Calculated properties

* hydroxylated ZrO2 (monoclinic) (001), 7.5 bridging OH/nm^2, reaction O-H* + Ta(NMe2)5 → O-Ta(NMe2)4* + HNMe2 (first ligand exchange), 1.07 nm² slab cell: r2SCAN+rVV10 (remark: crowded by its periodic images) TS distance between the H and N atoms that become bonded 1.60 Å, TS distance between the Ta and O atoms that become bonded 2.50 Å, TS bond length of the O–H bond that is cleaved 1.06 Å, TS bond length of the Ta–N bond that is cleaved 2.19 Å, lower bound on the size of the imaginary frequency along the reaction coordinate at the TS 59 cm⁻¹
* α-cristobalite SiO2(101) surface with 4.9 single silanol groups/nm², reaction In-O-H* + SiH3(NiPr2) → In-O-SiH3* + HNiPr2 (next cycle's ligand exchange; following O-H* + InMe3 → O-InMe2* + CH4 and then O-InMe2* + H2O → O-InMe(OH)* + CH4 and then O-InMe(OH)* + H2O → O-In(OH)2* + CH4; the grafted In is bonded to one O and one OH of the surface), periodic cell with a 1.63 nm² cross section: r2SCAN+rVV10 (remark: the starting surface has a lower form) saddle-point distance R(H···N) of the bond formed in the reaction 1.32 Å, saddle-point distance R(Si···O) of the bond formed in the reaction 2.77 Å, saddle-point distance R(H···O) of the bond formed in the reaction 1.81 Å, transition-state O-H bond length, shorter of the two bonds broken 0.98 Å, interatomic O-H distance at the TS for the longer of two bonds that break 1.20 Å, TS bond length of the scissile Si-N bond 1.81 Å
* β-Si3N4(0001) surface with 6.0 NH2/nm² and 6.0 NH/nm², reaction N-H* + N-Al(NH2)2* → (N)2Al(NH2)* + NH3 (condensation; following N-H* + AlMe3 → N-AlMe2* + CH4 and then N-AlMe2* + NH3 → N-AlMe(NH2)* + CH4 and then N-AlMe(NH2)* + NH3 → N-Al(NH2)2* + CH4; the grafted Al is bonded to one N and two NH2 of the surface), periodic cell with a 1.50 nm² cross section: r2SCAN+rVV10 saddle-point distance R(H···N) of the bond formed in the reaction 1.25 Å, TS bond length of the scissile N-H bond 1.38 Å, TS bond length of the scissile Al-N bond 1.88 Å, lower limit for the imaginary reaction-coordinate frequency of the activated complex 882 cm⁻¹